[DD-PBE0 on HSE06 geometries] cubic O3Y2, complex of F replacing O and Zr replacing Y (F_{O}–Zr_{Y}), net charge +1, electron spin 1/2, host Y site with 6 bonds to O averaging 2.28 Å, symmetry close to C1: total spin population on the F atoms = 0.02 electrons, total spin population on the O atoms = 0.32 electrons, total spin population on the Y atoms = 0.19 electrons, total spin population on the Zr atoms = 0.47 electrons